Computed values

Calculations on the Ge_{As} defect in trigonal Bi4As2S3 (P-3m1) (1 in 8) with HSE06+D3(BJ) yield a ΔE_sub of 1.4 eV. Calculations on the Sn_{Sb} defect in tetragonal AgCu2SbSe4 (I-42m) (1 in 4) with r2SCAN+rVV10 yield an average DOS within approximately ±0.4 eV of the Fermi level of 0.339 states/eV per atom. Calculations on orthorhombic TaRuCoPt (Pmmm) with r2SCAN-L yield an average DOS within approximately ±0.4 eV of the Fermi level of 0.718 states/eV per atom. Calculations on Mg substituting for Mo (site 1 of 2) in alpha-NiMoO4 (C2/m) (1 in 4) with PBEsol+DMFT yield a largest lasting magnetic moment of any d shell in the paramagnetic regime of 1.798 Bohr magnetons and a largest unscreened (instantaneous) d-shell local moment of 1.862 Bohr magnetons. With r2SCAN meta-GGA, we obtain for the (100) facet of tetragonal Nb6VPd (I4/mmm) (4.6 Å film) (remark: doubtful) an average DOS within approximately ±0.2 eV of the Fermi level of 1.260 states/eV per atom. With EAM (force field), we obtain for tetragonal Fe2PtNi (I4/mmm) (remark: without LO-TO splitting) an ω_max(Γ) of 269 cm⁻¹. Calculations on the (110) facet of chalcopyrite LiAlTe2 (11.2 Å film) with HSE06 hybrid DFT yield a γ_surf of 0.4 J m-2. With DFT (PBEsol), we obtain for the (100) facet of tetragonal Sc2RuZn4 (P4/nmm) (10.0 Å film) an average DOS within approximately ±0.2 eV of the Fermi level of 0.404 states/eV per atom. Calculations on the (11-20) surface of Mg2Cd2S3Te (R3m) (4.2 Å film) with DFT (PBEsol) yield an electron affinity (EA) of 3.5 eV. Calculations on Mn7P4 (P-6m2) with PET-OMat-S (machine-learned potential) yield an enthalpy of formation of -0.6 eV per atom. With DFT (PBEsol), we obtain for a neutral Si vacancy in HfTa2Si2 (P4/mbm) (40-atom cell) an average DOS within approximately ±0.4 eV of the Fermi level of 0.338 states/eV per atom. With DFT (PBEsol), we obtain for the H_{i}^{×} defect in cubic Cu6CrO8 (Fm-3m) (30-atom cell) an average DOS within approximately ±0.4 eV of the Fermi level of 0.365 states/eV per atom, a spin polarization near the Fermi level of -0.11 %, a M_tot per cell of 3.99 Bohr magnetons and a highest spin magnetic moment among all atomic sites of 2.118 Bohr magnetons. With HSE06 hybrid DFT, we obtain for monoclinic ScTi3Co2Ni6 (Cm) (remark: doubtful: it includes the strain energy of another functional's geometry) an enthalpy of formation of -0.1 eV per atom. Calculations on a neutral Se vacancy in Ge7S3SeTe3 (P1) (70-atom cell) with HSE06 hybrid DFT yield a calculated energy gap between occupied and unoccupied states of 0.000 eV. Calculations on the (0001) facet of rhombohedral Fe3Ni (R-3m) (4.8 Å film) with HISS yield a calculated energy band gap of 0.0 eV. With r2SCAN meta-GGA, we obtain for the (11-20) facet of trigonal InGaTe (P3m1) (6.2 Å film) an average DOS within approximately ±0.2 eV of the Fermi level of 0.160 states/eV per atom. With MACE-MPA-0 (machine-learned potential), we obtain for Ta6WCo5 (Immm) (remark: not the ground state) a frequency of the highest optical mode at Γ in the computed cell of 189.4 cm⁻¹. With DFT (PBEsol), we obtain for the (110) facet of tetragonal Co5Pt4Ni4 (I4/m) (13.0 Å film) an average DOS within approximately ±0.2 eV of the Fermi level of 1.221 states/eV per atom, a spin polarization near the Fermi level of -65.85 % and a highest spin magnetic moment among all atomic sites of 1.877 Bohr magnetons. With r2SCAN meta-GGA, we obtain for orthorhombic Sc2InN3 (Cmcm) a volume of 12 Å³ per atom. Calculations on the (100) surface of SrGaAlSe4 (P4/nbm) (15.3 Å film) with r2SCAN+D3(BJ)-ATM yield an ionization potential (IP) of 6.3 eV. With r2SCAN meta-GGA, we obtain for a (001) thin film of TiGe (about 9 Å thick, with Hf for the outermost Ti) a WF of 3.7 eV. Calculations on the V_{Pd}^{×} defect (next to 4 Cu, 6 Pd and 4 Zn) in tetragonal Pd3CuZn2 (P4/mmm) (24-atom cell, from the pure elements) with DFT-LDA (remark: doubtful: it includes the strain energy of another functional's geometry) yield a formation energy E_f of 2.2 eV. With TM, we obtain for the Si_{Ga} defect (8-fold site) in tetragonal CaRhGa3 (I4mm) (1 in 15) (remark: doubtful: it includes the strain energy of another functional's geometry) a ΔE_sub of -0.2 eV. With HISS+SOC, we obtain for the (010) facet of orthorhombic Mo2C (Pnnm) (13.0 Å film) (remark: doubtful: it includes the strain energy of another functional's geometry) a γ_surf of 3.4 J m-2. With optB88-vdW, we obtain for Te substituting for P in CuPS (Pnma) (1 in 8) an average DOS within approximately ±0.4 eV of the Fermi level of 0.157 states/eV per atom. With HSE06 hybrid DFT, we obtain for the (100) surface of K2ZnF4 (I4/mmm) (10.2 Å film) a γ_surf of 0.4 J m-2. Calculations on the Zr_{Co} defect in B2 CoGa (Pm-3m) (1 in 16) with DFT (PBEsol) yield a lattice parameter a of 2.881 Å, an average nearest-neighbor distance at the 8-coordinate dopant site of 2.663 Å and a change in average atomic volume of 4.401 %. With r2SCAN meta-GGA, we obtain for the V_{Ge}^{×} defect (next to 3 Ge, 5 Mo and 2 Si) in monoclinic Mo3Ge4Si2 (C2/m) (27-atom cell) a mean radial displacement of the defect's first coordination shell (positive outward) of -0.032 Å and a maximum displacement of a host atom from its unrelaxed position of 0.217 Å. With rVV10, we obtain for the Se_{Cl} defect (2-fold site) in monoclinic TaOCl2Br (C2/m) (1 in 12) a calculated energy gap between occupied and unoccupied states of 0.788 eV. Calculations on the Ga_{Si} defect in orthorhombic SiO2 (Pnnm) (1 in 16) with r2SCAN meta-GGA (remark: doubtful: the cell isn't fully relaxed) yield a calculated largest Eg near the Fermi energy of 5.540 eV and a calculated energy gap between occupied and unoccupied states of 0.434 eV. Measurements on undoped SiO2 (phase not stated) find a band gap of 9.0 eV (300 K). With DFT-LDA, we obtain for a (100) thin film of Ni5Ge (about 11 Å thick, with Pt for the outermost Ni) an average DOS within approximately ±0.2 eV of the Fermi level of 1.353 states/eV per atom, a spin polarization near the Fermi level of -1.40 % and a highest spin magnetic moment among all atomic sites of 0.013 Bohr magnetons. With r2SCAN meta-GGA, we obtain for the Cu_{Fe} defect in tetragonal Fe2TlSe2 (I4/mmm) (1 in 10) (remark: doubtful: the cells may differ in a second way, such as a distortion that only some of them made, so their differences needn't come from the stated change) a lattice parameter a of 3.852 Å, a lattice parameter c of 14.73 Å, an average nearest-neighbor distance at the 8-coordinate dopant site of 2.676 Å and a change in average atomic volume of 0.851 %.